Calculated properties

Compound	Case	Functional	Remark	Vertical IE [eV]	IP_ad [eV]	Vertical EA [eV]	Adiabatic electron affinity [eV]	Vertical detachment energy of the anion [eV]
gaseous PdCl2(PMe3)	name: dichloro(trimethylphosphine)palladium	PBE0-D3(BJ)//ωB97X-D3(BJ)	not checked against measurements	8.56	8.38	1.35	1.91	2.44